Compound	Symmetry	System	Theory	Remark	Result
C1 Si1 Ta1 Zr1	#160	-	MACE-MPA-0 (machine-learned potential)	-	minimum optical phonon frequency ω$_{min}$ at the Γ point (imaginary modes negative) 100.2 cm⁻¹
Cd1 O6 Y2 Zr1	#14	+3% strain applied along the [100] axis	DFT-PBE	-	maximum first-shell Cd–neighbour separation r$_{max}$ 2.237 Å; mean strain normal to the load axis -0.715 %
CsLiNb2O6	R3m	-	DFT-PBE	-	hole eff. mass (directional harmonic avg.) 1.894 m₀
Ni4 Pt1 Si3	#146	-	DFT (r2SCAN)	-	V/N 11.8 Å³/atom
LiAsF6	R-3	-1.6% biaxial strain in the (0001) plane	PET-MAD-S 1.6 (machine-learned potential)	-	V/N 11.2 Å³/atom
Sn3SiO8	Pmmm	Pmmm order with 0% unlike pairs	MACE-MPA-0+D3(BJ) (machine-learned potential)	-	relative energy vs. Immm ordering 58.53 meV per atom
ordered Hf$_{0.5}$Zr$_{0.5}$WP$_2$	#25	-2.25% biaxial strain in (010), no Poisson relaxation	SCAN	doubtful	DOS near E$_F$ (about ±0.2 eV) 0.111 states/eV per atom
ZrSi7C8	P3m1	-	DFT-PBE	-	m$_e$* 0.95 m₀